Calculated properties

Task: estimate the optB86b-vdW result for a bilayer of H-MoSTe (S-Mo-Te from the bottom) on MoSe2 in AbA BcB stacking (stacking order: bottom → top, anions: uppercase, in-plane lattices: strained to match) (remark: not checked against measurements).
Answer: valence band edge referenced to the upper vacuum level -3.889 eV and conduction band edge E<sub>c</sub> relative to the vacuum level on the upper side -3.479 eV

Q: What does rev-vdW-DF2 give for the bond-breaking step that turns adsorbed AlCl<sub>2</sub> into adsorbed AlCl plus chlorine adatom on Al/Sc-terminated Al<sub>3</sub>Sc(111) (remark: this method missed its lab check)?
A: The energy barrier for the surface reaction from the adsorbed initial state is 0.21 eV.

Task: estimate the DFT-r2SCAN result for an O atom (bonded to 1 In, 1 Ga and 2 Zn at 1.88 to 2.25 Å) in amorphous InGaZnO_x (In/Ga/Zn molar ratio 2/2/1) (pristine, quenched model 2) (remark: such values missed their lab check; a learned potential made the glass).
Answer: nuclear quadrupole coupling constant C_Q of ¹⁷O -1.93 MHz and EFG tensor asymmetry 0.62

Task: estimate the ωB97X-D3(BJ) result for gaseous CoOCl⁺ (quartet, cation of: chlorooxocobalt) (remark: a ground state's spin is unsure).
Answer: Co–O distance 1.553 Å, Co–Cl distance 2.007 Å and angle subtended at Co by Cl and O 108 deg

Q: What does r2SCAN+rVV10 give for the reaction NMe2* + H* → HNMe2 (ligand's removal by adsorbed hydrogen; following HNMe2 → NMe2* + H*) on clean Ru(0001) (1.01 nm² slab cell)?
A: The q<sub>Bader</sub> of the reacting N atom at the TS is -1.04 e and the q<sub>Bader</sub> of the reacting H atom at the TS is -0.01 e.

Task: estimate the DFT-HSE06 result for Pt<sub>5</sub>TlP [P4/mmm] (geometry optimized at the r²SCAN level).
Answer: ⟨v<sub>F</sub>⟩ 8.06 ×10⁵ m/s

Q: What does r2SCAN+rVV10//rev-vdW-DF2 give for a cyclo[CH(SiI)CHCHCHCH] adsorbate on tetragonal MoSi<sub>2</sub>(112) with Si termination (remark: the same calculation in rev-vdW-DF2 missed its lab check)?
A: The formation energy relative to HI(g), SiH<sub>4</sub>(g), CH<sub>4</sub>(g) and H<sub>2</sub>(g) is 3.91 eV.

Q: What does r2SCAN+rVV10 give for isolated K atom on a suspended pristine 1T-HfSe<sub>2</sub> monolayer (remark: not checked against measurements; may not be converged)?
A: The E<sub>b</sub> for penetration through the sheet, from the landing site is 6.34 eV.

Task: estimate the r2SCAN+rVV10 result for HfCp2Cl2 adsorbed on TiN(111), with a full layer of O in the places of the next N, and H on one O in three (molecular adsorption, coverage 1.08 nm⁻²) (remark: an idealized termination).
Answer: minimum H-bond length, surface O-H···Cl (H···acceptor distance) 2.18 Å, largest change in Hf-Cl bond length on adsorption 0.037 Å and largest change in Hf-C bond length on adsorption -0.028 Å

Task: estimate the DFT-PBEsol result for the band of the C-H stretch of CH3 bonded to N (the lower in wavenumber of 2 such; one mode per cell) at the reacting site after the step N-H* + Hf(NEtMe)4 → N-Hf(NEtMe)3* + HNEtMe on α-cristobalite SiO2(101) with 4.9 NH2 per nm² (1.6 nm² cell) (remark: not checked against measurements; one of several forms of this termination; the product may have lower forms; rough, from few k-points).
Answer: in-plane infrared intensity I<sub>x</sub> + I<sub>y</sub> per cell 18 km/mol

Task: estimate the ωB97X-D3(BJ) result for the product complex of the gas-phase protolysis IrF6 + (CH3)3CNH2 → Ir((CH3)3CNH)F5 + HF (spin multiplicity 4).
Answer: r_H–F (bond formed during the reaction) 0.95 Å and H-F MBO (bond formed on reaction) 0.89

Task: estimate the r2SCAN ΔSCF result for the F<sub>i</sub>–H<sub>i</sub> pair in gallium(III) nitride (charge 0, atom: Ga with 3 N at 1.91 to 1.93 Å and 1 F at 1.94 Å, 1.9 Å from the defect) (remark: such values missed their lab check, which had only other elements).
Answer: Ga 2p core-level shift relative to the perfect crystal 0.64 eV, initial-state component of the gallium 2p XPS chemical shift, referenced to the defect-free host 0.60 eV and screening contribution to the Ga 2p binding-energy shift with respect to the pristine crystal 0.04 eV

Q: What does DFT-r2SCAN give for the Al-decorated Σ3(111)/[1-10] coherent twin GB in fcc-Rh (on Rh sites, solute coverage 1.33 atoms/nm²)?
A: The shortest Al-Rh contact is 2.67 Å, the Bader charge of the Al solute is 2.14 e and the expansion normal to the boundary relative to the clean boundary is 0.00 Å.

Q: What does r2SCAN on r2SCAN+rVV10 geometries give for 2H-WSe<sub>2</sub> (P63/mmc) with a substitutional As_Se density of 5.0×10²⁰ cm⁻³ (1.56% of the Se sublattice) (layered bulk, periodic dopants (q = 0), undoped r2SCAN+rVV10 cell, w/o SOC) (remark: the same calculation in HSE06 missed its lab check)?
A: The calculated change in E<sub>g</sub> on adding as many holes to the undoped host in jellium is 0.007 eV.

Q: What does B3LYP-D4/C-PCM give for the second transition state in the aqueous cleavage of the Si-O bond of Si(CH3)-O at a corner of the cage Si4O6, whose other corners bear H (a cluster model of a low-k organosilicate) by HF2⁻ (3 further explicit waters, etchant at 1 mol/L, associative path; at this point: Si-O breaks and 2 H transfers)?
A: The Si–O(leaving group) distance is 2.146 Å and the imaginary frequency magnitude is 140 cm^-1.

Task: estimate the HISS + transition-state theory with a kT/h prefactor result for a regular Si-O bond near the interface of HfO2/SiO2 on Si0.75Ge0.25(001) strained to Si (0.5 Å into the amorphous SiO2 from interface 1, the upper (001) face of Si0.75Ge0.25 against SiO2, total charge 0, reaction: Si-O + NH3 → Si-NH2 + H-O) (remark: one path at one site in one model; may include a change elsewhere in the stack; not checked against measurements).
Answer: lg(k<sub>f</sub>/s⁻¹), ZPE-corrected, at 125 °C -25.0 and lg(k<sub>f</sub>/s⁻¹), ZPE-corrected, at 400 °C -9.3

Q: What does r2SCAN+rVV10 give for a two-layer heterojunction with Bi<sub>2</sub>Se<sub>3</sub> above and polar α-In<sub>2</sub>Se<sub>3</sub> below (commensurate 1×1 on 1×1 cell with the polar layer strained, its dipole moment away from Bi<sub>2</sub>Se<sub>3</sub>, contact on its octahedrally coordinated side) (remark: not checked against measurements)?
A: The valence band discontinuity (E<sub>v</sub> of Bi<sub>2</sub>Se<sub>3</sub> minus E<sub>v</sub> of the polar layer) is 0.577 eV, the Bi<sub>2</sub>Se<sub>3</sub> VBM with respect to the vacuum level below the polar layer is -4.960 eV, the conduction-band offset (CBO) of Bi<sub>2</sub>Se<sub>3</sub> with respect to the polar layer is 0.522 eV and the lowest conduction-band energy of Bi<sub>2</sub>Se<sub>3</sub> referred to the vacuum on the polar-layer side of the heterostructure is -3.794 eV.

Task: estimate the DFT-r2SCAN result for an O atom (bonded to 1 In and 2 Zn; to 2 In and 2 Zn without the defect; 3.47 Å from the defect) at interstitial H (charge +1; as a hydroxyl; nearest metals Zn at 2.3 Å, Zn at 2.4 Å, Ga at 2.5 Å, In at 2.9 Å and In at 2.9 Å) in amorphous In-Ga-Zn oxide (In:Ga:Zn = 2:1:3) (remark: such values missed their lab check; a learned potential made the glass; the sign means little, as η is near 1).
Answer: nuclear quadrupole coupling constant C_Q of ¹⁷O -2.59 MHz and EFG tensor asymmetry 0.97

Q: What does rev-vdW-DF2 give for SiOC(CH3)(CHC(CH3)(O)) adsorbed on Si-terminated MnP-type RhSi(011) (axes b < a < c)?
A: The q<sub>ads</sub> (Bader) is -0.67 e, the adsorbate-induced work function change, one adsorbate per 1.58 nm² is -0.19 eV and the highest unscaled harmonic adsorbate frequency ω<sub>max</sub> is 3058 cm^-1.

Task: estimate the ωB97X-D3(BJ) result for gaseous Hf(NMe2)2 (name: bis(dimethylamido)hafnium).
Answer: distance between the central Hf atom and a coordinating N atom 2.002 Å and N-Hf-N bond angle 128 deg

Q: What does HSE06 ΔSCF on r2SCAN+rVV10 geometries give for an O atom (in HO2; bonded to H and O, and to Hf of the surface) of reacted H2O2 (split into HO2 (on Hf) and H (on O)) on clean (-111) face of HfO<sub>2</sub> in the monoclinic phase (surface coverage 0.76 nm⁻²) (remark: not checked against measurements; other products may be lower; less sure, as electrons probably drifted into a level that the hole pulls down)?
A: The O 1s BE shift (ref. O bound to H and O in H<sub>2</sub>O<sub>2</sub> gas) is -2.04 eV.

Q: What does scalar-relativistic r2SCAN give for an isolated pair of neutral Kr and Cs atoms (lowest electronic state found, spin-unrestricted)?
A: The ⟨S²⟩ at 0.3 Å is 0.76, the ⟨S²⟩ at 0.35 Å is 0.75, the ⟨S²⟩ at 0.4 Å is 0.76, the ⟨S²⟩ at 0.45 Å is 0.75, the ⟨S²⟩ at 0.5 Å is 0.75 and the ⟨S²⟩ at 0.6 Å is 8.78.

Q: What does ωB97M-V//ωB97X-D3(BJ) give for gaseous Al(NMe2)2⁺ (cation of: bis(dimethylamido)aluminium)?
A: The ground-state multiplicity is 1.

Q: What does r2SCAN with a full core hole give for an O atom (of a hydroxyl; neighbours Ga at 2.00 Å (which has 4 O), Zn at 2.04 Å (4 O), Zn at 2.10 Å (4 O); H at 0.983 Å; 0.98 Å from the defect) at interstitial H (charge +1; as a hydroxyl; nearest metals Ga at 2.4 Å, Zn at 2.4 Å, Zn at 2.6 Å, Zn at 2.9 Å and Zn at 3.2 Å) in amorphous InGaZnO4 (cooled at 270 K/ps) (1 eV broadening, energy scale calibrated to ZnO's measured peak) (remark: such values missed their lab check; a learned potential made the glass)?
A: The photon energy at which the O K-edge absorption cross section first reaches 0.25 Mb is 534.27 eV, the O K-edge XAS centroid (528–548 eV) is 539.45 eV and the energy of the absorption maximum in the single-peaked O K-edge spectrum is 536.9 eV.

Task: estimate the HSE06 on r2SCAN geometries result for an O atom (bonded to 2 In, 1 Ga and 1 Zn; 3.44 Å from the defect) at an O vacancy holding two H (charge 0; as two H on metals; the missing O was bonded to 2 In and 2 Zn; nearest metals In at 2.2 Å, In at 2.2 Å, Zn at 2.6 Å, Zn at 3.1 Å and In at 3.7 Å) in amorphous InGaZnO_x (In/Ga/Zn molar ratio 2/1/2) (remark: such values missed their lab check; a learned potential made the glass).
Answer: nuclear quadrupole coupling constant C_Q of ¹⁷O 1.17 MHz

Q: What does r2SCAN with half a core hole give for an O atom (neighbours Ga at 1.85 Å (which has 4 O), In at 2.19 Å (5 O), In at 2.21 Å (6 O), In at 2.34 Å (5 O)) in amorphous In-Ga oxide (In:Ga = 3:1) (defect-free, quenched sample 3, 1 eV broadening, energy scale calibrated to ZnO's measured peak) (remark: such values missed their lab check; a learned potential made the glass)?
A: The photon energy at which the O K-edge absorption cross section first reaches 0.25 Mb is 532.04 eV, the O K-edge XAS centroid (528–548 eV) is 538.65 eV, the photon energy of the 1st of 4 absorption maxima at the oxygen K edge is 534.2 eV, the energy of the 2nd of 4 peaks in the O K-edge XANES is 536.5 eV, the O K-edge XANES peak position (peak 3 of 4) is 538.3 eV and the X-ray absorption peak energy E<sub>p</sub> (O K edge, 4th of 4 peaks) is 540.5 eV.

Task: estimate the r2SCAN-D4//PBE0-D3(BJ) result for the gas-phase reaction ReCp(CO)2(PMe3) → ReCp(CO)2 + PMe3 (remark: not checked against measurements).
Answer: enthalpy of bond dissociation at 298 K 296.7 kJ mol⁻¹

Task: estimate the a collision-limit estimate on CCSD(T)//PBE0-D3(BJ) with Lindemann falloff result for the gas-phase reaction CH3C(CH3)C(CH3)CH3 → CH3C(CH2)C(CH3)CH3 + H (remark: not checked against measurements).
Answer: upper-limit log10 k (k in s⁻¹) at 300 °C with 100 Pa of N<sub>2</sub> as bath gas -15.6

Task: estimate the transition-state theory with Eckart tunneling on ωB97M-V//ωB97X-D3(BJ) result for the gas-phase reaction HfI4 + cyclo[OSiH2OSiH2] → Hf(OSiH2OSiH2I)I3 (second reactant: a molecular model of a siloxane ring of two Si; surface modeled: silica) (remark: not checked against measurements; overstated, as the saddle lies below the reactants).
Answer: common logarithm of the high-pressure limiting rate coefficient in cm³ molecule⁻¹ s⁻¹ at 100 °C -9.6, common logarithm of the high-pressure limiting rate coefficient in cm³ molecule⁻¹ s⁻¹ at 200 °C -9.9, common logarithm of the high-pressure limiting rate coefficient in cm³ molecule⁻¹ s⁻¹ at 300 °C -10.4 and common logarithm of the high-pressure limiting rate coefficient in cm³ molecule⁻¹ s⁻¹ at 400 °C -10.9

Task: estimate the harmonic transition-state theory on rev-vdW-DF2 result for the reaction TiF4* + AlCl2* → AlCl2F* + TiF3* on Al-terminated Al3Ti(110) (remark: this method missed its lab check on barriers).
Answer: base-10 logarithm of the per-site forward rate constant in s⁻¹ at 200 °C and unit coverages 6.5, base-10 logarithm of the per-site forward rate constant in s⁻¹ at 300 °C and unit coverages 7.6, base-10 logarithm of the per-site forward rate constant in s⁻¹ at 400 °C and unit coverages 8.4 and log10 of the backward rate constant in site⁻¹ s⁻¹ at 300 °C and unit coverages 11.1

Task: estimate the PBEsol at r2SCAN's lattice result for the O<sub>N</sub>–O<sub>N</sub> pair in β-trisilicon tetranitride [P6<sub>3</sub>/m] (charge 0, C1 symmetry, local vibrational mode: the only one, an asymmetric Si-O-Si stretch) (remark: the structure may be metastable in r2SCAN; may lie within the host's longitudinal optical band).
Answer: ν<sub>harm</sub> 1132 cm^-1

Q: What does PBE0-D3(BJ)//ωB97X-D3(BJ) give for the gas-phase dissociation Cu(OMe) → Cu + OCH3 (remark: not checked against measurements)?
A: The bond cleavage energy at 0 K is 2.23 eV.